| Formula | Case | Theory | Remark | Result |
|---|---|---|---|---|
| Rh(CH2CHCH2)3* → Rh(CH2CHCH2)2(CH2CHCH)* + H* on Rh(211) precovered with 7.9 NH/nm² | A = 1.78 nm² | harmonic transition-state theory on RPBE//rev-vdW-DF2 | an adsorbed state may be short-lived; the layer rearranges into a higher form than its reference, and a lower one may exist; the barrier may be too low, as DFT didn't follow the whole path; may be too fast, as any rise to the separated fragments isn't counted; the reactant is unbound in this method, so this means little | log10 k_fwd (s⁻¹) at 200 °C 0.2; log10 k_fwd (s⁻¹) at 300 °C 2.4; log10 k_fwd (s⁻¹) at 400 °C 4.0 |
| reaction HCOOH* → COOH* + H* on Ru(0001) precovered with 2.9 TMM per nm² | 1.02 nm² cell, tmm: trimethylenemethane | harmonic transition-state theory on rev-vdW-DF2 | this method missed its lab check on clean surfaces' barriers; the barrier may be far too high, as the top wasn't joined to the reactant; no saddle, as the path falls straight to the products | log10 k_fwd (s⁻¹) at 200 °C 8.2; log10 k_fwd (s⁻¹) at 300 °C 9.1; log10 k_fwd (s⁻¹) at 400 °C 9.7; log10 kb (s⁻¹ per site, unit coverages) at 300 °C 4.1 |
| cyclo[C(O)CCHCHCHCH]* + O* → cyclo[C(O)CCCHCHCH]* + OH* on Ir(100) | - | harmonic transition-state theory on optB88-vdW//rev-vdW-DF2 | the same calculation in rev-vdW-DF2 missed its lab check on barriers; the barrier may be too low, as DFT didn't follow the whole path | log10(kf/s⁻¹) at 200 °C, per site at unit coverages 3.0; log10(kf/s⁻¹) at 300 °C, per site at unit coverages 4.7; log10(kf/s⁻¹) at 400 °C, per site at unit coverages 5.9; log10 kb (s⁻¹ per site, unit coverages) at 300 °C 3.0 |
| reaction Zr(CH3)(Cp)* → Zr(CH3)* + (Cp)* on Al-terminated D023-ZrAl3(110) | - | harmonic transition-state theory on r²SCAN+rVV10//rev-vdW-DF2 | the same calculation in rev-vdW-DF2 missed its lab check on barriers | log10 k_fwd (s⁻¹) at 200 °C -13.0; log10 k_fwd (s⁻¹) at 300 °C -8.2; log10 k_fwd (s⁻¹) at 400 °C -4.9; log10 kb (s⁻¹ per site, unit coverages) at 300 °C 3.2 |